Task: estimate the PBEsol result for Al<sub>2</sub>HfCN<sub>2</sub> [I4/mmm, No. 139].
Answer: formation energy per atom -1.06 eV atom⁻¹

Task: estimate the HSE06@PBE result for LiBS2 [P3m1] (-1% uniaxial strain along [0001]) (remark: doubtful: the k-points may have missed a band edge, or a crossing of bands).
Answer: calculated band gap 1.73 eV